Computed values

Q: What does r²SCAN give for InGa2AlAs4 (P3m1, no. 156)?
A: The formation energy is -0.5 eV atom⁻¹.

Q: What does RPA@r²SCAN give for MgZrF6 (R-3) (remark: doubtful: it includes the strain energy of another functional's geometry)?
A: The formation energy is -3.9 eV atom⁻¹.

Task: estimate the r²SCAN+D3(BJ)-ATM result for FrTl2NbS4 (I-42m).
Answer: formation energy -1.0 eV atom⁻¹

Task: estimate the SCAN+rVV10 result for MgIn2O4 (R3m, no. 160).
Answer: formation energy -2.2 eV atom⁻¹

Q: What does WC give for PbMg2CdZn2Se6 (Cm, no. 8)?
A: The formation energy is -0.8 eV atom⁻¹.

Q: What does r²SCAN give for Li7TaO6 (R3, no. 146)?
A: The formation energy is -2.4 eV atom⁻¹.

Task: estimate the PET-OMat-S (machine-learned potential) result for TaCu5Al4 (P4/mmm).
Answer: formation energy -0.2 eV atom⁻¹

Task: estimate the r²SCAN result for AgZn2 (P-3m1, no. 164).
Answer: formation energy 0.0 eV atom⁻¹

Task: estimate the HSE06 result for NbSi3C3Sn (Pm).
Answer: formation energy 0.5 eV atom⁻¹

Task: estimate the PBEsol result for Zr5TaAl3C3 (Cm, no. 8).
Answer: formation energy -0.7 eV atom⁻¹

Task: estimate the r²SCAN result for Y3FeZn2 (P4/mmm, no. 123).
Answer: formation energy -0.2 eV atom⁻¹

Q: What does PET-OMat-S (machine-learned potential) give for Zr2TiPdSi4 (Pm, no. 6)?
A: The formation energy is -0.7 eV atom⁻¹.

Q: What does HSE06 give for AgBF4 (Cmcm)?
A: The formation energy is -2.5 eV atom⁻¹.

Task: estimate the optB86b-vdW result for RePt3 (I4/mmm, no. 139).
Answer: formation energy 0.0 eV atom⁻¹

Task: estimate the PET-OMat-S (machine-learned potential) result for Ti3VAl2C2 (P3m1, no. 156).
Answer: formation energy -0.7 eV atom⁻¹

Task: estimate the HSE06 result for Sr2Pt3Ge (R-3m).
Answer: formation energy -0.9 eV atom⁻¹

Q: What does LDA give for Ag2CdZn3Ga2S8 (P1, no. 1) (remark: doubtful: it includes the strain energy of another functional's geometry)?
A: The formation energy is -0.7 eV atom⁻¹.

Q: What does PET-OMAD-S+D3(BJ) (machine-learned potential) give for In5PAs4 (I-4m2)?
A: The formation energy is -0.1 eV atom⁻¹.

Q: What does PBEsol give for Ba4In3Ga3Si2 (Imm2, no. 44)?
A: The formation energy is -0.4 eV atom⁻¹.

Task: estimate the LDA result for PbMg2S2Se (Cmc21, no. 36) (remark: doubtful: it includes the strain energy of another functional's geometry).
Answer: formation energy -1.1 eV atom⁻¹

Task: estimate the MACE-MPA-0 (machine-learned potential) result for Zr2NS (P63/mmc, no. 194).
Answer: formation energy -1.7 eV atom⁻¹

Task: estimate the PET-OMAD-S (machine-learned potential) result for ZnGa2Se4 (P-42m, no. 111).
Answer: formation energy -0.6 eV atom⁻¹

Task: estimate the MACE-MPA-0 (machine-learned potential) result for Ti3Au (P4/mmm, no. 123).
Answer: formation energy -0.2 eV atom⁻¹

Q: What does RPA@r²SCAN give for Pt2SSe2Te (P3m1, no. 156)?
A: The formation energy is -0.4 eV atom⁻¹.

Task: estimate the PET-MAD-S 1.6 (machine-learned potential) result for Zr2TiN (Immm, no. 71).
Answer: formation energy -1.0 eV atom⁻¹

Experimentally, LiC (Immm) has a formation enthalpy of -59.5 kJ/mol for Li2C2, or -0.154 eV/atom (orthorhombic, 298.15 K).
Task: estimate the MS1 result for LiC (Immm).
Answer: formation energy -0.1 eV atom⁻¹

Task: estimate the r²SCAN result for KAuF6 (R-3).
Answer: formation energy -1.7 eV atom⁻¹

Task: estimate the MACE-MPA-0 (machine-learned potential) result for SnHgS2 (R-3m, no. 166).
Answer: formation energy -0.3 eV atom⁻¹

Q: What does PET-OMat-S (machine-learned potential) give for BaSrAu2P2 (Imm2, no. 44)?
A: The formation energy is -0.9 eV atom⁻¹.

Q: What does PBEsol give for TaSi4C5 (P3m1, no. 156)?
A: The formation energy is -0.1 eV atom⁻¹.

Q: What does LDA give for Cs2YSbTe4 (P2/m, no. 10) (remark: doubtful: it includes the strain energy of another functional's geometry)?
A: The formation energy is -1.0 eV atom⁻¹.

Task: estimate the PBEsol result for Ga6N5As (P31m, no. 157).
Answer: formation energy -0.4 eV atom⁻¹